First-principles data

Formula & Case & Method & Remark & Initial-state O 1s binding-energy shift (relative to its element's mean in the defect-free film) [eV] & Initial-state O 1s binding-energy shift (relative to the same atom without the defect) [eV] \\
\hline
a-InGaZnO$_4$ (low density, 5.24 g/cc) & O atom (bonded to 3 In and 1 Ga; to 3 In without the defect; 3.58 Å from the defect) at an O vacancy (charge 0; the missing O was bonded to 2 In and 1 Zn; nearest metals In at 1.6 Å, In at 1.7 Å, Zn at 2.2 Å, Ga at 3.2 Å and Zn at 3.3 Å) & r2SCAN & not checked against measurements; a learned potential made the glass; with the core hole its sign may differ & -0.39 & -0.07 \\